DFT results

InP (space group F-43m), Cu on In's site at the In core of the 90° Shockley partial, Burgers vector 1/6⟨112⟩, line along ⟨110⟩, glide plane (111), core structure: glide set, with the double-period reconstruction, one defect per 16.7 Å of line by r2SCAN -> shortest interatomic distance from Cu in the bulk crystal (charge state -2) 2.31 Å, Löwdin partial charge of Cu in the bulk for the -2 charge state 0.76 e